formula & symmetry & case & functional & ionisation energy [eV] \\
\hline
WMoTe4 & Pmma & sheet, 2 layers & HSE06@PBE & 4.81 \\
ZnSiN$_{2}$ (11$\bar{2}$0) & P3m1 & 4.6 Å film & HSEsol & 6.36 \\